Simulation summary

formula	space group	method	result
C15 LaRu2	-	r²SCAN	color coordinate L* 85; color coordinate a* 3; yellowness (b*) 8; C* value in CIELAB color space 9
EuCuCmTe3	Cmcm	r²SCAN+rVV10	per-atom curium 5f orbital population (occupied states) 7.2; ε_5f − E_VBM (Cm, occupied states) -4.13 eV; Te 5s orbital occupancy per atom 1.7; centre of gravity of the occupied Te 5s states with respect to the top of the valence band -11.68 eV; Te 5p orbital occupancy per atom 4.5; centre of gravity of the occupied Te 5p states with respect to the top of the valence band -3.27 eV
MnNb3(PO4)6	P1	r²SCAN+U	VB effective density of states at 300 K 4.4e+20 per cm³; energy separation to the next valence band of the same spin 1.00 eV; splitting between the highest spin-up and highest spin-down valence states 1.05 eV
Sc5Cu3	P4/mmm	r²SCAN	worst-axis ρ_0λ 23.0 ×10⁻¹⁶ Ω m²